- FePt2(10-10) surface in P-62m, 6.4 Å film: HSE06 (remark: doubtful: it includes the strain energy of another functional's geometry) surface energy 1.76 J/m2
- Co3PtNi2(001) surface in I41/amd, 10.5 Å film: r2SCAN work function 4.61 eV
- MnTeMoO6 in P21212, sheet, 2 layers: HSE06 (remark: not the ground state) net magnetic moment 0.56 μB/atom
- ThZr2O6 in C2/m: PBEsol mean electronic relative permittivity 4.529, long-wavelength refractive index (mean over directions) 2.128